Simulation summary

| crystal | space group | theory | remark | result |
|---|---|---|---|---|
| Na2OsVO6 | #12 | HSE06 | - | largest atomic magnetic moment 1.06 μB; saturation magnetization 0.00 T; magnetic energy difference ΔE = E_other − E_FM (lowest-energy other order) -236 meV per magnetic atom |
| Cr3Pt4Ga | P4/mmm | r2SCAN | - | largest atomic magnetic moment 3.25 μB; saturation magnetization 0.36 T; absolute DOS spin polarization at E_F 27 %; magnetic energy difference ΔE = E_other − E_FM (lowest-energy other order) -340 meV per magnetic atom |
| Sr2LaSi | #14 | r2SCAN | - | largest atomic magnetic moment 0.10 μB; saturation magnetization 0.00 T; absolute DOS spin polarization at E_F 0.00 % |
| Co2RhSb3 | #187 | r²SCAN+rVV10 | - | largest atomic magnetic moment 0.73 μB; saturation magnetization 0.00 T; absolute DOS spin polarization at E_F 0.00 %; magnetic energy difference ΔE = E_other − E_FM (lowest-energy other order) -9 meV per magnetic atom |
| IrOF4 | #87 | r2SCAN | - | largest atomic magnetic moment 0.85 μB; saturation magnetization 0.00 T; magnetic energy difference ΔE = E_other − E_FM (lowest-energy other order) -123.2 meV per magnetic atom |
| AgMg2(PO4)2 | #108 | r2SCAN | - | largest atomic magnetic moment 0.43 μB; saturation magnetization 0.00 T; magnetic energy difference ΔE = E_other − E_FM (lowest-energy other order) -74 meV per magnetic atom |
| CdMnGeO4 | #62 | r²SCAN+U+rVV10 | - | largest atomic magnetic moment 4.21 μB; saturation magnetization 0.00 T; magnetic energy difference ΔE = E_other − E_FM (lowest-energy other order) -15 meV per magnetic atom |
| FePdGe2 | #11 | r2SCAN | - | largest atomic magnetic moment 1.94 μB; saturation magnetization 0.00 T; absolute DOS spin polarization at E_F 0.00 %; magnetic energy difference ΔE = E_other − E_FM (lowest-energy other order) -81.2 meV per magnetic atom |
| MnCuSn | #216 | r2SCAN | - | largest atomic magnetic moment 4.07 μB; saturation magnetization 0.87 T; absolute DOS spin polarization at E_F 43 %; magnetic energy difference ΔE = E_other − E_FM (lowest-energy other order) 103 meV per magnetic atom |
| Nd2PdPb | #11 | r2SCAN | 4f moments left out; the magnetic order is undecided | largest atomic magnetic moment 0.09 μB; saturation magnetization 0.04 T; absolute DOS spin polarization at E_F 7 % |
| Y4Mn3Al5 | P-6m2 | r2SCAN | - | largest atomic magnetic moment 3.80 μB; saturation magnetization 0.00 T; absolute DOS spin polarization at E_F 0.00 %; magnetic energy difference ΔE = E_other − E_FM (lowest-energy other order) -131 meV per magnetic atom |
| Mn2SiO5 | #88 | r²SCAN+U | - | largest atomic magnetic moment 3.32 μB; saturation magnetization 0.00 T; magnetic energy difference ΔE = E_other − E_FM (lowest-energy other order) -24.4 meV per magnetic atom |